HSE06 run on FeS2I (C2/m), +4.5% biaxial (001) strain at constant perpendicular cell length finished: maximum site-projected spin moment = 1.315 Bohr magnetons